| Formula | Space group | System | Theory | Remark | Result | experimental value |
|---|---|---|---|---|---|---|
| TaWCN | Pmn21 | - | MACE-MPA-0 (machine-learned potential) | doubtful: it relaxed to a cell whose proportions differ from the given one's by over 8% | bulk modulus K 238 GPa | - |
| LuScCu2O2Se2 | P4mm | - | PBEsol | - | GH 34.61 GPa; E_Hill 92.94 GPa; elastic stiffness constant C11 195.4 GPa; elastic stiffness constant C12 65.97 GPa; elastic stiffness constant C13 63.09 GPa | - |
| niobium gold nitride Nb3AuN | Pm-3m, cubic | - | r2SCAN+D3(BJ)-ATM+SOC | - | formation energy -0.65 eV atom⁻¹ | - |
| GaAlO3 | R3m | - | rev-vdW-DF2 | - | frequency of the lowest Γ-point optical mode (negative values denote imaginary frequencies) 111.2 1/cm; c-axis lattice thermal conductivity at room temperature 4.483 W/m·K | - |
| intermetallic BaLa2Ru | R3m, rhombohedral | - | MS-B86bl | - | computed band gap Eg 0.00 eV | - |
| Au3AsSe4 | P-43m, cubic | - | PBEsol | - | formation energy 0.10 eV atom⁻¹ | - |
| vanadium copper sulfide V2CuS4 | Imm2, orthorhombic | under an applied pressure of 5 GPa | MACE-MPA-0 (machine-learned potential) | - | volume per atom 17.2 Å³/atom | - |
| Ti2NP | P6_3/mmc, hexagonal | - | PET-OMat-S (machine-learned potential) | without LO-TO splitting | highest phonon wavenumber at q = 0 (without LO–TO splitting) 510 1/cm | - |
| scandium gallium nitride ScGaN2 | P1, triclinic | - | TM | - | computed band gap Eg 2.57 eV | - |
| intermetallic Co2RhNi3Mg6 | Immm, orthorhombic | -1% isotropic strain within the (001) plane | PET-MAD-S 1.6 (machine-learned potential) | - | volume per atom 13.4 Å³/atom | - |
| intermetallic PtPd2In3 | P4/mmm, tetragonal | - | PET-MAD-S 1.6 (machine-learned potential) | without LO-TO splitting | highest phonon wavenumber at q = 0 (without LO–TO splitting) 160 1/cm | - |
| YFe2SiGe | I4mm, tetragonal | - | r2SCAN | doubtful: it relaxed to a cell whose proportions differ from the given one's by over 8% | magnetization M 1.02 Bohr magnetons per atom | - |
| Hf2ZrS3Se3 | P3m1, trigonal | under an applied pressure of 0.5 GPa | rVV10 | - | frequency of the lowest Γ-point optical mode (negative values denote imaginary frequencies) 20.40 1/cm | - |
| HfTaPt10 | C2/m | -1% biaxial strain in the (001) plane | CHGNet 0.3.0 (machine-learned potential) | without LO-TO splitting | highest phonon wavenumber at q = 0 (without LO–TO splitting) 149 1/cm | - |
| scandium zirconium gallium carbide Sc2ZrGaC | P4/mmm, tetragonal | - | HSE06 | - | density of states within about 0.2 eV of the Fermi energy 0.305 states/eV per atom | - |
| Ga3N2As | P3m1 | -2% biaxial strain in the (10-10) plane | r2SCAN+rVV10+SOC | - | volume per atom 14.2 Å³/atom | - |
| TiSeHI | R3m | - | LDA | - | bulk modulus K 49 GPa | - |
| lead diselenide | I4/mcm, tetragonal | - | PET-OMAD-S (machine-learned potential) | - | volume per atom 26.2 Å³/atom | - |
| tin lead silicide Sn2PbSi | P3m1, trigonal | under an applied pressure of 1.5 GPa | HSE06 | - | computed band gap Eg 0.00 eV | - |
| A15 V3Au | - | +1.2% isotropic strain within the (001) plane | PBEsol+SOC | - | computed band gap Eg 0.00 eV | unstrained V3Au (A15, Pm-3n): band gap 0 eV (a metal, no gap) |
| intermetallic CoNi2 | I4/mmm, tetragonal | - | EAM (force field) | - | frequency of the lowest Γ-point optical mode (negative values denote imaginary frequencies) 145.2 1/cm | - |
| titanium niobium tantalum nitride TiNb2Ta2N5 | P3m1, trigonal | - | PBEsol | - | elastic stiffness constant C33 816.9 GPa; elastic stiffness constant C44 199.4 GPa; Hill-averaged Poisson ratio 0.229; polycrystalline P-wave velocity 7.687 km s⁻¹; polycrystalline transverse sound velocity 4.560 km s⁻¹; elastic-constant Debye temperature TD 688.2 K | - |
| Sr2Au2GeSi | P4mm, tetragonal | - | optB86b-vdW | - | formation energy -0.52 eV atom⁻¹ | - |
| indium aluminum antimonide InAl3Sb4 | Cm, monoclinic | - | GAM | - | computed minimum vertical band gap 0.474 eV | - |